Calculated properties

At the r2SCAN+rVV10 level, the point defect Mn_{Mg} in trirutile magnesium tantalate (1 in 4) (remark: doubtful: differences from other cells or methods may come from unequal k-meshes, smearings or other settings) shows a largest spin moment on one atom of 4.256 μB.